Simulation summary

| compound | system | method | remark | C_Q(¹⁷O) [MHz] | η (EFG) |
|---|---|---|---|---|---|
| low-density non-crystalline InGaZnO$_{4}$ (mass density 4.75 g/cm³) | O atom (bonded to 2 In, 1 Ga and 1 Zn; 2.73 Å from the defect) at an O vacancy holding one H (charge +1; as H on metal; the missing O was bonded to 1 In, 1 Ga and 2 Zn; nearest metals Zn at 1.7 Å, Zn at 1.9 Å, Ga at 2.2 Å, In at 2.5 Å and Zn at 3.1 Å) | r2SCAN | such values missed their lab check; a learned potential made the glass | -2.99 | 0.84 |